r²SCAN+U gives spinel MnRh2O4 (temp. 600 K) a median phonon MFP for thermal transport of 59 nm, a v_median of heat-carrying phonons of 3.1 km s⁻¹ and a median relaxation time τ of the heat carriers of 16 ps.
r²SCAN+U gives thulium chromite (TmCrO3) (#62) (temp. 600 K) a median phonon MFP for thermal transport of 34 nm, a v_median of heat-carrying phonons of 3.1 km s⁻¹ and a median relaxation time τ of the heat carriers of 10 ps.
r²SCAN+rVV10 predicts that CePdBi (#216) (temp. 600 K) has a median phonon MFP for thermal transport of 11 nm, a v_median of heat-carrying phonons of 1.8 km s⁻¹ and a median relaxation time τ of the heat carriers of 5.1 ps.
r2SCAN meta-GGA predicts that YIn(AsO4)2 (I-4m2) (at 300 K) has a median phonon MFP for thermal transport of 22 nm, a v_median of heat-carrying phonons of 3.2 km s⁻¹ and a median relaxation time τ of the heat carriers of 7.0 ps.
r²SCAN+rVV10 predicts that MgZnTeSe (#160) (temp. 300 K) has a median phonon MFP for thermal transport of 100 nm, a v_median of heat-carrying phonons of 2.0 km s⁻¹ and a median relaxation time τ of the heat carriers of 56 ps.
r2SCAN meta-GGA gives W5Ge3 (#140) (temp. 600 K) a median phonon MFP for thermal transport of 9.6 nm, a v_median of heat-carrying phonons of 2.3 km s⁻¹ and a median relaxation time τ of the heat carriers of 4.8 ps.
r²SCAN+U predicts that MnVO4 (#74) (temp. 600 K) has a median phonon MFP for thermal transport of 11 nm, a v_median of heat-carrying phonons of 3.6 km s⁻¹ and a median relaxation time τ of the heat carriers of 2.4 ps.
r²SCAN+U gives cobalt hydroxybromide (Co2(OH)3Br) (#12) (temp. 300 K) a median phonon MFP for thermal transport of 25 nm, a v_median of heat-carrying phonons of 2.5 km s⁻¹ and a median relaxation time τ of the heat carriers of 8.9 ps.
r²SCAN+U gives CaFe3O5 (#63) (temp. 600 K) a median phonon MFP for thermal transport of 8.0 nm, a v_median of heat-carrying phonons of 3.4 km s⁻¹ and a median relaxation time τ of the heat carriers of 2.1 ps.
r2SCAN meta-GGA gives Cu2CdO4 (#88) (temp. 300 K) a median phonon MFP for thermal transport of 48 nm, a v_median of heat-carrying phonons of 2.9 km s⁻¹ and a median relaxation time τ of the heat carriers of 15 ps.
r2SCAN meta-GGA predicts that CuIn4SnS8 (R3m) (at 300 K) has a median phonon MFP for thermal transport of 50 nm, a v_median of heat-carrying phonons of 2.3 km s⁻¹ and a median relaxation time τ of the heat carriers of 19 ps.
r²SCAN+U predicts that BaVSi2O7 (#63) (temp. 300 K) has a median phonon MFP for thermal transport of 36 nm, a v_median of heat-carrying phonons of 3.3 km s⁻¹ and a median relaxation time τ of the heat carriers of 12 ps.
r2SCAN meta-GGA predicts that TaMnFeSn (#216) (temp. 600 K) has a median phonon MFP for thermal transport of 19 nm, a v_median of heat-carrying phonons of 2.4 km s⁻¹ and a median relaxation time τ of the heat carriers of 7.9 ps.
r²SCAN+rVV10 gives Ag3NbSe2S2 (#35) (temp. 300 K) a median phonon MFP for thermal transport of 63 nm, a v_median of heat-carrying phonons of 1.5 km s⁻¹ and a median relaxation time τ of the heat carriers of 31 ps.
r2SCAN meta-GGA gives La2Pd2O7 (#227) (temp. 600 K) a median phonon MFP for thermal transport of 31 nm, a v_median of heat-carrying phonons of 2.9 km s⁻¹ and a median relaxation time τ of the heat carriers of 7.2 ps.
r²SCAN+rVV10 predicts that NbIrS4 (Pmn21) (at 300 K) has a median phonon MFP for thermal transport of 71 nm, a v_median of heat-carrying phonons of 2.8 km s⁻¹ and a median relaxation time τ of the heat carriers of 22 ps.
r2SCAN meta-GGA predicts that Al2(CN2)3 (#167) (temp. 300 K) has a median phonon MFP for thermal transport of 28 nm, a v_median of heat-carrying phonons of 4.2 km s⁻¹ and a median relaxation time τ of the heat carriers of 5.5 ps.
r2SCAN meta-GGA predicts that SrDy2O4 (Pnma) (at 300 K) has a median phonon MFP for thermal transport of 25 nm, a v_median of heat-carrying phonons of 2.6 km s⁻¹ and a median relaxation time τ of the heat carriers of 8.6 ps.
r2SCAN meta-GGA gives AlGeP (#156) (temp. 300 K) a median phonon MFP for thermal transport of 170 nm, a v_median of heat-carrying phonons of 3.3 km s⁻¹ and a median relaxation time τ of the heat carriers of 48 ps.
r²SCAN+U predicts that SrFe2O4 (#11) (temp. 600 K) has a median phonon MFP for thermal transport of 18 nm, a v_median of heat-carrying phonons of 3.2 km s⁻¹ and a median relaxation time τ of the heat carriers of 5.1 ps.
r2SCAN meta-GGA gives β-YPS (temp. 600 K) a median phonon MFP for thermal transport of 12 nm, a v_median of heat-carrying phonons of 3.5 km s⁻¹ and a median relaxation time τ of the heat carriers of 3.0 ps.
r2SCAN meta-GGA predicts that Ga3VO7 (#160) (temp. 300 K) has a median phonon MFP for thermal transport of 25 nm, a v_median of heat-carrying phonons of 3.3 km s⁻¹ and a median relaxation time τ of the heat carriers of 6.8 ps.
r2SCAN meta-GGA predicts that NaZnHSe (#166) (temp. 300 K) has a median phonon MFP for thermal transport of 11 nm, a v_median of heat-carrying phonons of 1.8 km s⁻¹ and a median relaxation time τ of the heat carriers of 5.6 ps.
r2SCAN meta-GGA predicts that Zn3BeO4 (#31) (temp. 300 K) has a median phonon MFP for thermal transport of 130 nm, a v_median of heat-carrying phonons of 3.1 km s⁻¹ and a median relaxation time τ of the heat carriers of 35 ps.